According to rev-vdW-DF2, a 2D sheet of C (carbon) (R3̄m) (1L nanosheet) has a lowest zone-center optical phonon frequency (negative if imaginary) of 864.8 1/cm.
At the r2SCAN level, a Pb-on-Al substitution (Pb_Al) (site 3 of 3) in ordered Ga₀.₅Al₀.₅As (P3m1) (on 1 of 12 sublattice sites) shows an energy of substitution of 2.30 eV.
At the PET-MAD-S 1.6 (machine-learned potential) level, ordered Al₀.₇₅Ga₀.₂₅As (P4̄3m) shows a V/N of 22.9 Å³/atom.
According to PBE, ordered Ta₀.₅Nb₀.₅C (P6̄m2) has a lattice parameter along the a axis of 3.051 Å, a c-axis lattice parameter of 5.754 Å, a mass density of 10.67 g/cm3, an average nearest-neighbor distance of 2.273 Å and a shortest nearest-neighbor distance of 2.272 Å.
According to WC, the (1 1 0) AgTaS₃ surface (Cmcm) (t_film = 13.0 Å) (remark: doubtful: the gap is so narrow that the bands may be crossed or inverted) has a calculated bandgap energy of 0.05 eV.
According to PBEsol, a Pb-on-Nb substitution (Pb_Nb) (site 5 of 5) in ordered Ta₀.₃₇₅Nb₀.₆₂₅N (Pm) (dopant: Pb, 20%) has an average DOS within approximately ±0.4 eV of the Fermi level of 0.265 states/eV per atom.
According to PBE, the (1 0 0) AgIn surface (C2/m) (t_film = 9.8 Å) has a calculated bandgap energy of 0.00 eV.
At the PBE level, the (0 1 0) ordered Si₀.₅Ge₀.₅O₂ surface (Cmmm) (t_film = 6.2 Å) shows an EA of 5.66 eV.
According to PBEsol, the (010) surface of In2Ga2P3Bi (Cm) (6.1 Å film) has an E_surf of 0.56 J m-2.
According to r2SCAN, the (001) surface of Ti2GeSi3 (P2/c) (4.3 Å film) has an average DOS within approximately ±0.2 eV of the Fermi level of 0.666 states/eV per atom.
At the PBEsol level, the (100) surface of LiFeAs (P4/nmm) (3.7 Å film) (remark: doubtful) shows an average DOS within approximately ±0.2 eV of the Fermi level of 1.269 states/eV per atom.
According to PBE, Sb₂Ga₂YN₅ (I4̄m2) (remark: doubtful: it includes the strain energy of another functional's geometry) has a ΔE_f of 0.11 eV/atom.
According to PBE, CuPt-ordered In₀.₅Al₀.₅P (R3m) (remark: doubtful: it includes the strain energy of another functional's geometry) has a ΔE_f of -0.44 eV/atom.
According to MACE-MPA-0 (machine-learned potential), O substituting for N (site 1 of 2) in γ-Nb4N3 (I4/mmm) (1 in 15) has an energy of substitution of -0.48 eV.
According to r2SCAN, the (0 1 0) TiMoP₂ surface (Imm2) (t_film = 9.8 Å) has a work function φ of 4.70 eV.
According to TPSS, YSc₄N₅ (Immm) (remark: doubtful: so small a gap may close between the k-points) has a calculated bandgap energy of 0.07 eV.
According to rev-vdW-DF2, a (110) film of PbS (about 8 Å thick, with Ge for the outermost Pb) has an EA of 4.71 eV.
According to WC, AgBiBa₆N₂ (P6̄m2) (remark: doubtful) has an average DOS within approximately ±0.4 eV of the Fermi level of 0.532 states/eV per atom.
According to r2SCAN, the (1 0 0) RuIrO₄ surface (P4̄2₁m) (t_film = 4.5 Å) has a calculated bandgap energy of 0.00 eV.
According to PBE, the (1 1 0) zinc-blende indium monoantimonide surface (F4̄3m) (t_film = 7.0 Å) has an average nearest-neighbor distance of 2.867 Å, a slab thickness d between the centres of the outermost atoms of 5.230 Å and a shortest nearest-neighbor distance of 2.855 Å.
According to r2SCAN+rVV10, a Te-on-I substitution (Te_I) in MoPI (P6₃mc) (on 1 of 8 sublattice sites) has a lattice parameter along the a axis of 3.392 Å, a c-axis lattice parameter of 12.64 Å, a doped-site bond distance d_avg, averaged over the 3 nearest neighbours of 2.732 Å and a change in average atomic volume of -0.113 %.
According to HSE06, a neutral Ge vacancy in GeSi3 (Pmn21) (under +1.5% of biaxial strain in the (001) plane, 32-atom cell) has a calculated gap between the highest occupied and lowest unoccupied levels of 0.000 eV, a net μ_spin per cell of 0.000 μB and a maximum atom-resolved spin moment of 0.000 μB.
At the PBE level, the (0 1 0) ordered Hf₀.₅Ti₀.₅Si surface (P2₁/m) (t_film = 5.5 Å) shows an average DOS within approximately ±0.2 eV of the Fermi level of 0.497 states/eV per atom.
According to PBEsol, CoNi2Si6 (Immm) has a lattice parameter along the a axis of 3.778 Å, a cell length b of 5.348 Å, a c-axis lattice parameter of 11.31 Å, a mass density of 5.010 g/cm3, an average nearest-neighbor distance of 2.301 Å and a shortest nearest-neighbor distance of 2.293 Å.